Calculated properties

[r2SCAN+rVV10] α-MoO₃ (010), clean surface, ligand transfer O* + SF4 → O-SF3* + F*, which hands F to a top Mo atom (originally bonded to 6 O), 1.29 nm² cell (remark: the slab may be too thin): F-Mo distance of the newly formed bond in the product = 1.96 angstrom, S-O distance of the newly formed bond in the product = 1.88 angstrom